Relaxed structures from a DFT study of SiH3(NiPr2) adsorbed on a free monolayer of h-BN

They can include metastable forms and reference structures, such as a clean host or a free molecule. Learned potentials proposed many of the starting structures, and made any amorphous part.

A slab (B25C6H17N26Si), relaxed in r2SCAN+rVV10 with the first atom held:
75
Lattice="12.5026 0 0 -6.2513 10.8276 0 0 0 21" pbc="T T F"
B 0 1.444 5.028
N 1.25 0.722 5.031
N 3.751 0.722 5.014
N 6.251 0.722 4.985
N 8.751 0.722 4.991
N 11.252 0.722 5.021
B 2.5 1.444 5.022
B 5.001 1.444 4.991
B 7.501 1.443 4.975
B 10.002 1.444 5
N 0 2.888 5.025
N 2.5 2.888 5.019
N 5.001 2.888 4.972
N 7.501 2.888 4.952
N 10.002 2.888 4.984
B -1.25 3.61 5.008
B 1.25 3.61 5.025
B 3.75 3.61 4.998
B 6.25 3.61 4.953
B 8.752 3.61 4.961
N -1.251 5.053 5.012
N 1.25 5.053 5.026
N 3.751 5.053 5.002
N 6.251 5.053 4.956
N 8.751 5.053 4.965
B -2.501 5.775 4.997
B 0 5.775 5.024
B 2.5 5.775 5.019
B 5 5.775 4.986
B 7.501 5.775 4.967
N -2.501 7.218 5.01
N 0 7.219 5.026
N 2.5 7.219 5.023
N 5.001 7.219 5.001
N 7.501 7.218 4.994
B -3.751 7.941 5.008
B -1.251 7.94 5.021
B 1.25 7.941 5.025
B 3.75 7.941 5.017
B 6.251 7.941 5.004
N -3.751 9.384 5.022
N -1.251 9.384 5.02
N 1.25 9.384 5.018
N 3.75 9.384 5.02
N 6.251 9.384 5.021
B -5.001 10.106 5.026
B -2.501 10.106 5.02
B 0 10.106 5.009
B 2.5 10.106 5.011
B 5.001 10.106 5.022
H 6.103 2.544 7.535
H 8.787 2.604 7.56
H 7.423 4.266 7.563
H 6.168 6.405 7.618
H 8.67 6.42 7.665
H 6.213 0.951 8.28
H 8.729 1.01 8.305
H -2.938 5.095 8.436
H 5.254 5.09 8.381
C 6.182 2.023 8.492
C 8.711 2.082 8.516
C 7.411 4.852 8.488
C 6.148 5.711 8.462
C 8.67 5.717 8.503
H 5.281 2.236 9.069
H 9.589 2.336 9.112
C 7.431 2.464 9.257
H 6.065 6.311 9.373
H 8.727 6.296 9.427
N 7.408 3.891 9.602
H 7.438 1.924 10.212
Si 6.986 4.343 11.204
H 5.523 4.328 11.509
H 7.465 5.721 11.479
H 7.634 3.383 12.133

A slab (B25C6H17N26Si), relaxed in r2SCAN+rVV10 with the first atom held:
75
Lattice="12.5026 0 0 -6.2513 10.8276 0 0 0 21" pbc="T T F"
B 0 1.444 5.028
N 1.25 0.723 5.047
N 11.253 0.722 5.032
B 2.501 1.444 5.045
B 10.002 1.444 5.038
N 0 2.888 5.01
N 2.501 2.888 5.033
N 7.502 2.888 5.044
N 10.003 2.888 5.023
B -1.25 3.609 5.004
B 1.251 3.61 5.019
B 3.751 3.61 5.047
B 6.252 3.61 5.05
B 8.752 3.61 5.024
N -1.25 5.053 4.991
N 1.25 5.053 5.018
N 3.751 5.053 5.049
N 6.252 5.053 5.049
N 8.752 5.053 5.007
B -2.501 5.776 5.004
B 0.001 5.776 4.998
B 2.501 5.776 5.037
B 7.502 5.775 5.036
N -2.5 7.219 5.023
N 0.001 7.219 5.001
N 2.501 7.219 5.041
N 7.502 7.219 5.049
B -3.75 7.941 5.044
B -1.25 7.94 5.024
B 1.251 7.941 5.03
N -1.25 9.384 5.046
N 1.251 9.384 5.046
B 5.001 10.106 5.048
N 3.751 0.722 5.055
N 6.252 0.722 5.057
N 8.752 0.723 5.05
B 5.002 1.444 5.056
B 7.502 1.444 5.052
N 5.001 2.888 5.054
B 5.001 5.775 5.054
N 5.001 7.219 5.057
B 3.751 7.941 5.053
B 6.252 7.94 5.057
N -3.75 9.384 5.056
N 3.751 9.384 5.052
N 6.252 9.384 5.056
B -5.001 10.106 5.055
B -2.5 10.106 5.054
B 0.001 10.106 5.05
B 2.501 10.106 5.051
H -0.688 4.048 7.643
H -2.703 4.763 7.61
H -0.406 6.177 7.597
H -0.793 1.566 7.735
H 1.418 2.753 7.749
H -3.448 6.212 8.278
H -1.308 7.515 8.303
H 10.29 2.309 8.494
H 1.589 4.341 8.522
C -2.916 5.293 8.54
C -0.753 6.604 8.541
C -1.132 2.182 8.572
C 1.09 3.372 8.588
C -0.429 3.537 8.575
H 8.927 4.667 9.143
H 0.123 6.877 9.131
C -1.632 5.611 9.303
H -0.92 1.639 9.496
H 1.423 2.878 9.505
N -0.906 4.39 9.674
H -1.923 6.087 10.246
Si -0.361 4.201 11.29
H -0.122 2.763 11.575
H 0.906 4.919 11.627
H -1.415 4.73 12.192

A slab (B25C6H17N26Si), relaxed in r2SCAN+rVV10 with the first atom held:
75
Lattice="12.5026 0 0 -6.2513 10.8276 0 0 0 21" pbc="T T F"
B 0 1.444 5.028
N 1.25 0.722 5.039
N 8.752 0.722 5.024
N 11.252 0.722 5.011
B 2.501 1.444 5.049
B 7.502 1.444 5.049
B 10.003 1.444 5.023
N 0 2.888 5.025
N 2.501 2.888 5.037
N 10.002 2.887 5.037
B -1.25 3.609 5.031
B 1.25 3.61 5.015
B 3.751 3.609 5.035
N -1.25 5.053 5.032
N 1.25 5.053 4.985
N 3.751 5.053 5.006
N 6.251 5.053 5.043
B -2.5 5.775 5.046
B 0 5.774 5.01
B 2.5 5.774 4.981
B 5.002 5.775 5.01
B 7.502 5.775 5.046
N 0.001 7.218 5.019
N 2.501 7.218 4.96
N 5.002 7.219 4.984
N 7.502 7.219 5.039
B -3.75 7.941 5.05
B -1.25 7.94 5.044
B 1.25 7.94 4.992
B 3.752 7.941 4.96
B 6.252 7.941 5.012
N 1.251 9.384 5.01
N 3.751 9.384 4.96
N 6.252 9.384 5.013
B -5.001 10.106 5.037
B 0 10.106 5.044
B 2.502 10.106 4.995
B 5.001 10.106 4.994
N 3.751 0.722 5.062
N 6.252 0.722 5.06
B 5.001 1.444 5.064
N 5.001 2.888 5.059
N 7.502 2.887 5.058
B 6.252 3.609 5.056
B 8.752 3.61 5.051
N 8.752 5.053 5.053
N -2.5 7.219 5.051
N -3.75 9.384 5.052
N -1.25 9.384 5.054
B -2.5 10.106 5.06
H 2.79 8.457 7.415
H 3.879 6.666 7.474
H 3.519 10.807 7.724
H 2.185 4.858 7.806
H 1.433 6.456 7.841
H 4.864 9.669 7.952
H 1.145 10.068 8.22
C 2.132 5.798 8.362
C 2.919 8.843 8.432
C 3.907 10.005 8.358
H 4.563 4.564 8.499
C 3.514 6.441 8.485
C 1.546 9.317 8.907
H 0.84 8.486 8.957
C 4.507 5.469 9.107
H 5.503 5.909 9.17
N 3.47 7.718 9.207
H 1.726 5.589 9.355
H 4.086 10.422 9.352
H 1.606 9.773 9.898
H 4.201 5.164 10.113
Si 3.717 7.802 10.908
H 5.105 7.456 11.309
H 3.444 9.195 11.332
H 2.82 6.897 11.684
